Compound & Symmetry & Case & Method & Remark & Result \\
\hline
Ir2ZnGa & P4/mmm & neutral Ga vacancy, 32-atom cell & r²SCAN & - & density of states within about 0.4 eV of the Fermi energy 0.433 states/eV per atom \\
ZrTiTa2Si8 & Pmm2 & - & r2SCAN-L & - & density of states within about 0.4 eV of the Fermi energy 0.396 states/eV per atom \\
SrAu2Ga2 & P4/nmm & neutral gallium-site vacancy (V_{Ga}) (5-fold site), 30-atom supercell & HSE06 & - & density of states within about 0.4 eV of the Fermi energy 0.373 states/eV per atom \\
Ti2NbRuAl4 & Pmmm & - & PBEsol & - & density of states within about 0.4 eV of the Fermi energy 0.644 states/eV per atom \\
NbFeRh6 & P4/mmm & manganese-for-iron substitution (Mn_{Fe}), 1/4 substitution & r²SCAN & - & density of states within about 0.4 eV of the Fermi energy 0.777 states/eV per atom; spin polarisation of the electronic states near the Fermi level 7.13 %; total magnetization of the cell 15.86 Bohr magnetons; maximum spin magnetic moment on a single atom 3.929 Bohr magnetons \\
Y2Ir3PdGa4 & C222 & Ru substituting for Ir (4-fold site), 1 in 9 & mBEEF & - & density of states within about 0.4 eV of the Fermi energy 0.513 states/eV per atom \\
ZrSn3S7Te & P3m1 & neutral tellurium-on-tin antisite defect (Te_{Sn}) (site 3 of 3), 36-atom supercell & LDA & - & density of states within about 0.4 eV of the Fermi energy 0.188 states/eV per atom \\
TaRuSi & Pnma & neutral tantalum-site vacancy (V_{Ta}), 24-atom supercell & r²SCAN & - & density of states within about 0.4 eV of the Fermi energy 0.576 states/eV per atom \\
Fe7Rh & Im-3m & neutral Fe vacancy (next to 6 Fe and 2 Rh), 32-atom cell & WC & - & density of states within about 0.4 eV of the Fermi energy 0.974 states/eV per atom; spin polarisation of the electronic states near the Fermi level -4.32 %; total magnetization of the cell 71.74 Bohr magnetons; maximum spin magnetic moment on a single atom 2.613 Bohr magnetons \\
PdCu6 & R-3m & platinum-for-copper substitution (Pt_{Cu}) (site 3 of 3), 1/24 substitution & LDA & - & density of states within about 0.4 eV of the Fermi energy 0.320 states/eV per atom \\
NbMoSi2C4 & P3m1 & indium-for-molybdenum substitution (In_{Mo}), 1/4 substitution & LDA & doubtful: the average over energy may be far from the value at the Fermi level itself, and can even change the other way & density of states within about 0.4 eV of the Fermi energy 0.433 states/eV per atom \\
Ge4S6TeSe & - & sheet & PBEsol & - & density of states within about 0.4 eV of the Fermi energy 0.205 states/eV per atom \\